## Ta8HgSe (P4mm), compare: mixture
DFT-LDA results
LDA equilibrium volume: 17.79 Å^3/atom
E_form calculated within the LDA: -0.076 eV per atom

## cubic MnCoPdAl (No. 216)
DFT (r2SCAN) results
volume: 13 Å^3/atom